Calculated properties

HSE06 hybrid DFT gives Y at the Al position paired with Zn at the Al position in α-aluminum oxide in R-3c (charge +1, spin 1, about C1 symmetry, nucleus: Zn with 4 O at 1.87 to 2.05 Å, part of the defect, 2.51 Å from the atom with the most spin) a quadrupole coupling constant of ⁶⁷Zn of 35.2 MHz, an electric field gradient asymmetry parameter of 0.12, a spin density integrated over the atom's Voronoi cell of 0.017 electrons, a s-orbital spin population in the atom's PAW sphere of -0.006 electrons, a local p-channel spin population (PAW-sphere projection) of -0.009 electrons and a d-orbital spin population in the atom's PAW sphere of 0.031 electrons. DD-PBE0 on HSE06 geometries gives N at the O position paired with Zn at the In position in bixbyite indium(III) oxide in Ia-3 (charge +3, spin 1/2, on the In site with 6 O at a mean 2.19 Å, about C1 symmetry, nucleus: Zn with 1 N at 1.93 Å and 3 O at 1.93 to 1.95 Å, part of the defect, 1.93 Å from the atom with the most spin) a quadrupole coupling constant of ⁶⁷Zn of 28.4 MHz and a spin density integrated over the atom's Voronoi cell of 0.028 electrons.